a-InGaZnO4 at a low density of 5.24 g/cm³, O atom (bonded to 3 In; 3.00 Å from the defect) at interstitial H (charge -1; as H on metal; nearest metals In at 1.8 Å, Zn at 2.7 Å, Zn at 2.7 Å, Ga at 2.9 Å and Ga at 3.3 Å) by DFT-r2SCAN (remark: not checked against measurements; a learned potential made the glass; usually not the lowest form at this charge; without the cell's charged background, about 0.2 eV higher per unit of positive charge; with the core hole its sign may differ) -> initial-state O 1s binding-energy shift (relative to its element's mean in the defect-free film) 0.13 eV, initial-state O 1s binding-energy shift (relative to the same atom without the defect) -0.10 eV
α-cristobalite SiO2(101) surface with 4.9 single silanol groups per nm², N atom (in C16H42N4Zr; bonded to H, 2 C and Zr; donating an H bond to O) of reacted Zr(NEt2)4 (turned into C16H42N4Zr (with H2 from the slab, on O)), coverage = 0.61/nm2 by r²SCAN+rVV10 (remark: other products may be lower) -> bond length N-H 1.07 Å, bond length N-C 1.49 Å, bond length N-Zr 2.32 Å, hydrogen-bond length from H to its acceptor (donated to O) 1.60 Å, height above the adsorbate-free surface's top heavy atom 1.9 Å